First-principles data

GGA-PBEsol run on ScZr3N4 in Pm-3m finished: ρph(300 K) along the most conductive axis = 10.49 uOhm cm, resistivity anisotropy ρ_max/ρ_min = 1.00, resistivity of a square wire of width 8 nm at 300 K = 17.8 uOhm cm
r²SCAN run on Li5S2Cl in Imm2 finished: theoretical electronic band gap = 4.03 eV
PBEsol+DMFT at 600 K, paramagnetic run on K2MgFeF6 in Immm, double counting: following, kelvin: 600 finished: max. long-lived local moment mz (DMFT, PM phase) = 3.9 Bohr magnetons, maximum instantaneous local moment along a single axis (DMFT) = 3.93 Bohr magnetons
r²SCAN run on cesium metaarsenite (CsAsO2) in P-4 finished: crystal density = 3.88 g/cm^3, atomization energy per atom = 3.89 eV per atom
r²SCAN run on L12 In3Sc finished: net magnetization = 0.00 μB per atom
r²SCAN+rVV10 run on Mg3GeSe4 in R3m finished: DOS effective mass of electrons mde = 0.68 m₀, smallest principal value of the conduction-band effective mass tensor = 0.21 m₀, m*e along the heaviest axis = 0.24 m₀, energy separation to the next conduction band at the CBM = 0.04 eV, hole density-of-states effective mass = 0.04 m₀, mh* along the lightest direction = 0.04 m₀
r²SCAN run on Re2Y2C3 in C2/m finished: current spin polarization (I_maj − I_min)/(I_maj + I_min) = 0.0 %, smallest principal plasma frequency = 2.51 eV, largest plasma energy ħω_p along any direction = 4.04 eV, ρ × λ = 20.3 10⁻¹⁶ Ω m², ρλ along the best axis = 15.6 10⁻¹⁶ Ω m², resistivity–mean free path product along the least favorable axis = 32.8 10⁻¹⁶ Ω m²
r²SCAN+rVV10 run on K2PtS2 in Immm finished: theoretical electronic band gap = 1.49 eV
r²SCAN run on SnSrBaO4 in Cmc21 finished: crystal density = 6.17 g/cm^3, signed distance to the hull of all other phases (positive above) = 17 meV/atom, atomization energy per atom = 5.25 eV per atom
r²SCAN run on Li2BeCl4 in Pmn21 finished: hydrostatic piezoelectric strain constant = 0.6 pC/N, algebraically smallest principal piezoelectric strain constant under a polar-axis field = -9.3 pC/N, maximum shear piezoelectric coefficient = 17.6 pC/N, highest piezoelectric coupling k² for thickness-shear vibration = 6.4 %
r²SCAN+D4 run on GeWO4 in P2/c finished: atomic volume = 13.7 Å³/atom
r²SCAN+rVV10 run on KSbTe2 in Fdd2 (remark: without LO-TO splitting) finished: highest Γ-point phonon frequency = 164 cm-1